Computed values

When Al diffusion along the (10-11)[1-210] symmetric tilt grain boundary in hcp Ru is calculated with RPBE (remark: the same calculation in r2SCAN missed its lab check), the migration barrier of the Al_Ru–V_Ru complex in the [12̄10] direction is 1.75 eV and the migration barrier of the Al_Ru–V_Ru complex in the [101̄2̄] direction is 2.33 eV.